First-principles data

compound	symmetry	theory	remark	result
Ba<sub>2</sub>CrNbS<sub>6</sub>	Fm-3m, No. 225	HSE06	not the ground state	calculated energy gap 0.46 eV
LiHg<sub>2</sub>TlTe<sub>2</sub>Se<sub>2</sub>	C2, No. 5	PBEsol	-	frequency of the lowest Γ-point optical mode (negative values denote imaginary frequencies) 24.01 cm^-1